Calculated properties

bare germanium (100) with p(2×2) dimer buckling, one impact of a neutral 50 eV Ar atom, incident along the surface normal, on a trajectory passing 0.78 Å from the Ge atom 3.0 Å below the top and 1.28 Å from the Ge atom 4.4 Å below the top, substrate at 0 K; r2SCAN molecular dynamics (remark: not checked against measurements; one trajectory, not a mean); kinetic energy of the reflected Ar: 0.85 eV; share of its energy that the reflected Ar keeps: 1.7 %; exit angle of the reflected Ar (from the normal): 7 degrees; scattering angle of the reflected Ar (from its incident direction): 173 degrees
bare TiN(100) surface, one impact of a neutral 25 eV Ar atom, incidence angle 0° from the normal, aiming point displaced 0.1 Å from the centre of the widest gap between the outermost atoms, closest approach of the incident line 1.40 Å to one topmost N and 1.58 Å to another, substrate temperature 0 K; r2SCAN molecular dynamics (remark: not checked against measurements; one trajectory, not a mean); kinetic energy of the reflected Ar: 3.97 eV; share of its energy that the reflected Ar keeps: 15.9 %; exit angle of the reflected Ar (from the normal): 2 degrees; scattering angle of the reflected Ar (from its incident direction): 178 degrees
α-cristobalite SiO2(101), 4.9 ≡Si–OH per nm², one impact of a neutral 25 eV Ar atom, incident along the normal, aimed at a point 0.1 Å from the highest Si atom, on a line that passes 0.87 Å from O at the top and 1.68 Å from H 0.1 Å above the top, slab at 0 K; r2SCAN molecular dynamics (remark: not checked against measurements; the total energy wasn't well conserved; one trajectory, not a mean); kinetic energy of the reflected Ar: 2.25 eV; share of its energy that the reflected Ar keeps: 9.0 %